{"formula": "the reaction Al(CH3CH(CH2)CH3)3* → Al(CH3CH(CH2)CH3)2* + CH3CH(CH2)CH3* on Al/Ni-terminated NiAl(110) precovered with 7.3 CO per nm²", "case": "1.64 nm² cell", "xc": "RPBE//rev-vdW-DF2", "remark": "it may split as it lands; the barrier may be far too high, as the top wasn't joined to the reactant; no saddle, as the path falls straight to the products; the reactant is unbound in this method, so this means little", "energy of the proposed path's top above the adsorbed reactant [eV]": 1.53}
{"formula": "decomposition of chemisorbed or physisorbed SiCl₂CH₃ to surface-bound SiClCH₃ and Cl on Si/Ti-terminated Ti₅Si₃(0001)", "xc": "r2SCAN+rVV10//rev-vdW-DF2", "remark": "the same calculation in rev-vdW-DF2 missed its lab check; run without spin, with rev-vdW-DF2's change with spin added; the program warned about an electronic state; no saddle was found on the path", "energy of the proposed path's top above the adsorbed reactant [eV]": 0.75}
{"formula": "bond scission of adsorbed AlBr₂ that gives AlBr* and Br* on molybdenum (110)", "xc": "optB88-vdW//rev-vdW-DF2", "remark": "the same calculation in rev-vdW-DF2 missed its lab check; no saddle, as the path falls straight to the products; the top lies below the separated reactants or products", "energy of the proposed path's top above the adsorbed reactant [eV]": -0.03}
{"formula": "elementary step TaCl₅* → TaCl₄* + Cl* on Al₃Ta(110) (Al termination) with C₂H₅ pre-adsorbed at 5.0 per nm²", "case": "simulation cell of 1.4 nm² in the surface plane", "xc": "rev-vdW-DF2", "remark": "this method missed its lab check on clean surfaces' barriers; the layer rearranges into a higher form than its reference, and a lower one may exist; no saddle was found on the path", "energy of the proposed path's top above the adsorbed reactant [eV]": 0.89, "energy of the proposed path's top relative to the gas-phase reactant [eV]": 0.47}
{"formula": "HI* dissociation to H* + I* on Si-precovered (9.8 nm⁻²) Si-terminated NbSi₂(101̄2)", "case": "simulation cell of 1.53 nm² in the surface plane", "xc": "rev-vdW-DF2", "remark": "this method missed its lab check on clean surfaces' barriers; an adsorbed state may be short-lived; no saddle, as the path falls straight to the products; the top lies below the separated reactants or products", "energy of the proposed path's top above the adsorbed reactant [eV]": -0.07}
{"formula": "the reaction SiBrI* → SiI* + Br* on Mo/Si-terminated tetragonal MoSi2(110)", "xc": "RPBE//rev-vdW-DF2", "remark": "no saddle, as the path falls straight to the products", "energy of the proposed path's top above the adsorbed reactant [eV]": 0.06}
{"formula": "decomposition of chemisorbed or physisorbed CH₃CH₂CH₂CH to surface-bound CH₃CH₂CH₂C and H on Al/Ru-terminated RuAl(110)", "xc": "r2SCAN+rVV10//rev-vdW-DF2", "remark": "the same calculation in rev-vdW-DF2 missed its lab check; no saddle was found on the path; the slab's lower magnetic state isn't used", "energy of the proposed path's top above the adsorbed reactant [eV]": 0.23}
{"formula": "decomposition of adsorbed Al(CH₃)₃ to adsorbed Al(CH₃)₂ and adsorbed CH₃ on Ru(0001) with 9.8 preadsorbed O atoms per nm²", "case": "simulation cell of 1.02 nm² in the surface plane", "xc": "r2SCAN+rVV10//rev-vdW-DF2", "remark": "the same calculation in rev-vdW-DF2 missed its lab check on clean surfaces' barriers; an adsorbed state may be short-lived; no saddle, as the path falls straight to the products", "energy of the proposed path's top above the adsorbed reactant [eV]": 0.09}
{"formula": "MoF₆* → MoF₅* + F* on Mo-precovered, Si-terminated Mo₃Si(110) (17.7 Mo/nm²)", "case": "simulation cell of 1.35 nm² in the surface plane", "xc": "optB88-vdW//rev-vdW-DF2", "remark": "the same calculation in rev-vdW-DF2 missed its lab check on clean surfaces' barriers; it may split as it lands; no saddle, as the path falls straight to the products", "energy of the proposed path's top above the adsorbed reactant [eV]": 0.02}
{"formula": "reaction Ir(cod)(Cp)* → Ir(Cp)* + cod* on Ir(211) precovered with 7.7 CO per nm²", "case": "1.82 nm² cell, cod: 1,5-cyclooctadiene", "xc": "optB88-vdW//rev-vdW-DF2", "remark": "the same calculation in rev-vdW-DF2 missed its lab check on clean surfaces' barriers; the barrier may be too high, as the path starts above the reactants' lowest state; no saddle was found on the path", "energy of the proposed path's top above the adsorbed reactant [eV]": 5.85, "energy of the proposed path's top relative to the gas-phase reactant [eV]": 4.03}
{"formula": "the reaction Al(CH3)2Cl* → Al(CH3)2* + Cl* on Al-terminated γ-TiAl(110) precovered with 3.7 CH3CH(CH3)O per nm²", "case": "1.37 nm² cell", "xc": "rev-vdW-DF2", "remark": "this method missed its lab check on clean surfaces' barriers; an adsorbed state may be short-lived; the layer rearranges into a higher form than its reference, and a lower one may exist; the search may have missed a lower arrangement of the layer; no saddle, as the path falls straight to the products", "energy of the proposed path's top above the adsorbed reactant [eV]": 0.23}
{"formula": "Cl atom transfer from adsorbed Al(C₂H₅)₃Cl to the Al-terminated Ni₂Al₃(101̄1) surface, leaving Al(C₂H₅)₃*", "xc": "optB88-vdW//rev-vdW-DF2", "remark": "the same calculation in rev-vdW-DF2 missed its lab check; no saddle, and the path may rise further; a reactant or product has no intact minimum", "energy of the proposed path's top above the adsorbed reactant [eV]": 0.52}